Within non-spin-polarized r2SCAN+rVV10//rev-vdW-DF2, the reaction SiCl2N(CH3)2* → N(CH3)2* + SiCl2* on CoSi2(110) (remark: the same calculation in rev-vdW-DF2 missed its lab check; these minima needn't be the lowest) is found to have an E_a (forward, from the last local minimum before the TS) of 0.357 eV and a reverse reaction barrier, E_b,rev, from the minimum reached by downhill relaxation from the TS to the product side of 0.830 eV.